PBEsol predicts that Ti5Si3 (P63/mcm) (remark: not checked against measurements) has an energy of formation of a Schottky defect per formula unit in the dilute limit of 20.78 eV, an energy to form two complementary antisites, unbound and far apart of 4.79 eV, a formation energy of an Ti Frenkel pair (isolated vacancy and interstitial) of 5.48 eV and a formation energy of an Si Frenkel pair (isolated vacancy and interstitial) of 3.61 eV.
RPBE//rev-vdW-DF2 gives cyclo[C(C(C)(CH2))CCHC(CH2)CHCH](ads) → cyclo[C(C(C)(CH2))CCC(CH2)CHCH](ads) + H(ads) on Ru(10-15) (remark: not checked against measurements) a reaction energy for separately adsorbed reactants and products of -0.18 eV.
HSE06-D3//r2SCAN+rVV10 gives AlMe2Cl adsorbed on fluorinated wurtzite ZnO(0001), with 5.6 bridging F per nm² (coverage 0.92 per nm², intact) (remark: not checked against measurements; the slab has an unscreened polarization field; at best metastable, as a reacted form is lower in r2SCAN+rVV10; a bond of the surface opens) an adsorption energy relative to ½ [AlMe2Cl]2 of -1.89 eV.
HSE06-D3(BJ)//r2SCAN+rVV10 with a ωB97M-V cluster correction gives the etch step (*Si)2(*SiF)Si• + CF4(g) → (*Si)2(*SiF)SiF + CF3(g) (the dangling bond taking F from CF4) on F-terminated Si(100)-(2×1), one F per dimer atom (1.18 nm² supercell) (remark: r2SCAN+rVV10 missed its lab check on barriers; semilocal DFT tends to lower or remove radicals' barriers) an activation energy Ea, referenced to the adsorbed state of 1.54 eV, a transition-state energy relative to the separated reactants of 1.38 eV, an energy barrier of the back reaction from the adsorbed products of 1.66 eV and an Ea,overall (largest rise from any state to a later one, incl. desorption) of 1.54 eV.
r2SCAN+rVV10 gives the etch step *W + *O → WO(g) (the W is an adatom, and takes O from the terrace) on W(110) with 0.9 O/nm² on the terrace (1.13 nm² supercell) a ΔE_ZPE for the activation barrier of -0.02 eV.
PBEsol + Boltzmann transport with a constant mean free path predicts that YCoAl2 (Cmcm) (r2SCAN structure, axes a < c < b) (remark: the same calculation in r2SCAN missed its lab check) has an ordinary Hall coefficient R0 at 295 K in a weak field parallel to a (negative for electron-like carriers) of -3.48 ×10⁻¹⁰ m³/C, an ordinary Hall effect (OHE) coefficient in a weak b-axis magnetic field at 295 K (negative for electrons) of 0.940 ×10⁻¹⁰ m³/C, a weak-field ordinary Hall constant at 295 K for a c-axis field (positive if hole-like) of -1.08 ×10⁻¹⁰ m³/C and a 295 K ordinary Hall coeff. (low field, avg. over directions, − for electrons, + for holes) of -1.21 ×10⁻¹⁰ m³/C.
r2SCAN gives Zr on Al's site at the antiphase boundary on (111) in Al3Sc (Pm-3m) (with a shift of 1/2[1-10]) a Bader charge on Zr at the site closest to the fault plane of 0.48 e, a distance between zirconium and its closest atom, for Zr on the site nearest the fault plane of 2.852 angstrom, a QTAIM charge of Zr at a site remote from the fault of 0.52 e, a shortest bond length of Zr in the bulk-like region away from the fault of 2.889 angstrom and a relaxation volume far from the fault of 12.9 Å^3.
rev-vdW-DF2 with HSE06 band edges gives an Ir-for-In substitution in bixbyite indium oxide (8a site, 6-fold coordinated by O, average neighbour distance 2.18 Å, with elemental reservoirs) (remark: a lower state may be missing; not checked against measurements) a ΔHf (EF = E_VBM + Eg/2) of 1.64 eV and a defect charge state q (EF at midgap) of 2 e.
HSE06 on r2SCAN geometries gives an O atom (bonded to 2 Ga and 1 Zn at 1.84 to 2.07 Å) in amorphous ternary oxide containing gallium and zinc in a mole ratio of 5 to 1 (non-defective cell, melt-quench realization 2) (remark: such values missed their lab check; a learned potential made the glass) an electric quadrupole coupling constant C_Q of the O-17 nucleus of 5.41 MHz.
r2SCAN gives a Zn atom (neighbours O at 1.85, 1.89 and 1.95 Å; nearest metal Zn at 2.57 Å; 2.62 Å from the defect) at an O vacancy (charge +2; the missing O was bonded to 1 Ga and 3 Zn; nearest metals Zn at 2.1 Å, Ga at 2.3 Å, Zn at 2.5 Å, Zn at 2.6 Å and Zn at 3.1 Å) in amorphous In-Ga-Zn oxide (In:Ga:Zn = 1:3:6) (remark: such values missed their lab check; a learned potential made the glass; includes a lasting rearrangement of the glass) a ⁶⁷Zn NQCC (C_Q) of 48.1 MHz and an asymmetry parameter η of the electric field gradient tensor of 0.50.
B2GP-PLYP-D3(BJ)//ωB97X-D3(BJ) predicts that the gas-phase dissociative electron attachment e⁻ + Ti(MeCp)I3 → TiI3⁻ + MeCp (remark: not checked against measurements) has a thermochemical threshold Eth(0 K) of 1.53 eV.
LDA on r2SCAN+rVV10 geometries predicts that Zn_Al at the 180° domain wall parallel to (10-10) in hexagonal wurtzite AlN (inversion boundary IDB* with zigzag structure, defect with q = -1, periodic wall area 93 Å² per defect) (remark: not checked against measurements; uncorrected for its images' field, which can attract the wall) has an energy of attraction between the defect and the domain wall (negative if they repel) of 0.050 eV and an unsigned energy difference of the defect between the two domains of 0.000 eV.
r2SCAN+rVV10 gives the reaction Ru(tmm)(CO)3 → Ru(tmm)(CO)2* + CO* (with further changes of bonds; Ru(tmm)(CO)3 = tricarbonyl(trimethylenemethane)ruthenium) on bare (001) face of TiSi2 in the C54 structure (Strukturbericht notation) (surface cell area 1.57 nm²) (remark: this method missed its lab check on barriers; a higher saddle may lie on the way; other bonds change too; the slab has a lower form) an activation energy Ea referenced to the adsorbed state of 0.59 eV and a transition-state energy relative to the separated reactants of -2.39 eV.
r2SCAN+rVV10 predicts that 1H-MoS2 monolayer, free-standing, with one top-side S point vacancy and one Ti atom (remark: this method missed its lab check) has a binding energy at the most stable site, relative to the free atom (positive = bound) of 5.18 eV, a most favourable site energy per Ti atom relative to bulk Ti of -0.31 eV and an energy change from an adatom on the pristine sheet to the most stable site of -2.74 eV.
r2SCAN+rVV10 predicts that one Au atom on free-standing monolayer 1T-HfS2 with one S vacancy in the upper face (where it lands from above) (remark: this method missed its lab check) has an out-of-plane position relative to the sheet centre plane of 1.61 angstrom.
transition-state theory on rev-vdW-DF2//r2SCAN+rVV10 predicts that the reaction [C4H7O]* + Mo(NtBu)2(NMe2)2 → NMe2* + [C4H7O]Mo(NtBu)2(NMe2)* (Mo(NtBu)2(NMe2)2 = bis(tert-butylimido)bis(dimethylamido)molybdenum) at a full inhibitor layer of butanal (bound by butanal → C4H7O* + ½ H2; 5.6 per nm²), less one molecule per cell, on bare TiN(100) (1.78 nm² cell, gas at 10 Pa) (remark: not checked against measurements; a product has no bond to the surface, and might desorb; an unconfirmed saddle; other bonds change too; with estimated vibrations) has a log10 of the reverse rate constant in s⁻¹ at 250 °C of -5.4.
HSE06 predicts that a Ru-for-Zr substitution in baddeleyite (zirconia) (total magnetic moment 1 μB for q = -1 and 0 μB for q = -2) (remark: the host also self-traps holes; such values missed their lab check) has a full width at half maximum of the emission band at 0 K for hole capture at charge -2 of 0.52 eV.
ωB97M-V/SMD//B3LYP-D4 with no outer waters gives aqueous [Si(H3SiO4)(OH)3] (tetrahedral, singlet, ligand bound by 1 O, protonated at O ×3; ligand, in any protonation state: silicate) a Wiberg bond order between silicon and the coordinating oxygen of the ligand of 0.71, a smallest Si–O(hydroxide) Wiberg bond index (WBI) of 0.75 and a maximum silicon–hydroxide bond order (Wiberg) of 0.76.
r2SCAN ΔSCF on r2SCAN+rVV10 geometries predicts that a C atom (bonded to 2 H and 2 C; one of 2 alike) of intact adsorbed (benzene)(1,3-cyclohexadiene)ruthenium on p(2×1)-O/Mo(110) (0.5 ML, threefold hollow) (adsorbed at a surface density of 0.89 × 10¹⁴ per cm²) (remark: its lab check passed, but had no case like this; partly dissociated, with a bond stretched by over 18%; at best metastable, as a reacted form is lower; the hole is probably overscreened in this small cell; a charge-transfer final state, so the main line may lie higher) has a binding energy of the C 1s photoemission line (zero at the Fermi level, calibrated using one measured line) of 284.95 eV.
PBEsol ΔSCF on r2SCAN+rVV10 geometries gives a C atom (bonded to 3 H and C; C-C 1.53 Å; one of 2 alike) of gaseous 1,3-diisopropyltriazene (Htriaz) (isolated molecule) an EB(C 1s) (E_vac = 0, calibrated to one experimental line) of 290.54 eV and an EB(C 1s) − EB(C 1s of C bonded to 4 H in gas-phase CH4) of -0.30 eV.
r2SCAN ΔSCF gives an As-for-O substitution in alpha-quartz silica (charge +1, atom: As with 2 Si at 2.32 to 2.34 Å and 4 O at 2.64 to 2.96 Å, part of the defect) (remark: such values missed their lab check; the ground state's spin is unsure; less sure, as charge may have moved towards the hole) an As 3d core-level binding energy shift relative to substitutional As on the Si site in charge state +1 of -3.70 eV and a final-state screening term in ΔEB(As 3d) relative to As_Si(q = +1) of -0.57 eV.
r2SCAN gives a Ga atom (bonded to 4 O; 3.14 Å from the defect) at an O vacancy (charge +2; the missing O was bonded to 3 In and 1 Zn; nearest metals Zn at 1.7 Å, In at 2.2 Å, In at 2.3 Å, Ga at 3.1 Å and Ga at 3.3 Å) in amorphous-phase InGaZnO4 (remark: such values missed their lab check; a learned potential made the glass; includes a lasting rearrangement of the glass) a NQCC C_Q for Ga-71 of 10.4 MHz and an asymmetry parameter η of the electric field gradient tensor of 0.68.
LC-ωPBE gives a Ga dangling bond (backed by two As and one O) near the interface of Al2O3 on cation-terminated In0.5Ga0.5As(001) (0.5 Å into the In0.5Ga0.5As from interface 2, the lower cation-terminated (001) face of In0.5Ga0.5As against Al2O3, total charge 0, reaction: among the atoms of Ga• + HF, a step that breaks In-As, In-F, Al-O and O-H and forms Ga-F, In-H and Al-F) (remark: one path at one site in one model; the products have a lower arrangement; not checked against measurements) an EFS − E(DB⁰) − E(HF, gas) of -0.28 eV.
ωB97M-V/SMD//B3LYP-D4 gives the aqueous cleavage of the Si-Si bond of SiH(OH)-SiH2 in the ring SiH(OH)(SiH2)4 (a cluster model of amorphous silicon) by F⁻ (microsolvated by 3 extra waters, 1 mol/L etchant, associative route) (remark: this method missed its lab check) a free energy of the product complex with respect to the isolated reactants at 25 °C of -66.7 kJ mol⁻¹.